DFT results

## orthorhombic Cu3Ag(110) slab [#74], 7.9 Å film
r2SCAN results
WF: 4.34 eV

## Cd2HgO3 [R-3m], (10-10) surface, 4.9 Å film
PBEsol results
WF: 5.06 eV

## orthorhombic NiCa2(001) slab [#63], 11.9 Å film
PBEsol results
WF: 2.75 eV

## orthorhombic AuPt(100) slab [#65], 9.7 Å film
EV93 results
WF: 4.32 eV

## hexagonal CuTi6Te2(10-10) slab [#189], 12.2 Å film
HSE06 results
WF: 3.69 eV

## ZrNiCuSi2 [I-4m2], (100) surface, 5.6 Å film
r2SCAN+rVV10 results
WF: 4.67 eV

## tetragonal MgSr4Ba5(101) slab [#123], 12.9 Å film
BEEF-vdW results
WF: 2.56 eV

## tetragonal SnHfSc(100) slab [#129], 8.4 Å film
HISS results
WF: 3.89 eV

## rhombohedral Cu2Pt2Co(11-20) slab [#160], 6.7 Å film
PBEsol results
WF: 4.82 eV

## hexagonal CuCaAs(11-20) slab [#187], 10.2 Å film
r2SCAN results
remark: doubtful
WF: 3.69 eV

## monoclinic Zr4N5(001) slab [#12], 6.8 Å film
rMS-RPBEl results
WF: 3.33 eV

## Sc4Te4Se [C2/m], (110) surface, 3.8 Å film
r2SCAN results
WF: 4.03 eV

## cubic PdBi2(110) slab [#225], 11.9 Å film
PBEsol results
WF: 4.21 eV

## tetragonal AlHf4P(100) slab [#97], 16.3 Å film
MS1 results
WF: 3.12 eV

## PdCuAl2 [Fm-3m], (110) surface, 10.6 Å film
r2SCAN results
WF: 4.76 eV

## GaNi2Zr, (110)-oriented slab, about 8 Å thick, with In for the outermost Ga
AM05 results
WF: 3.54 eV